Computed values

Si2N2O (Cmc21), vacancy of O next to a vacancy of O, charge +1, spin 1/2, about Cs symmetry, nucleus: Si with 3 N at 1.69 to 1.70 Å, with the most spin, mean of 2 alike
functional: hybrid DFT (HSE06)
remark: this charge is never the stable one; the isotropic part lacks core polarization
isotropic ²⁹Si hyperfine coupling a: -153 MHz
axial ²⁹Si hyperfine coupling b (A∥ = a + 2b): -21.9 MHz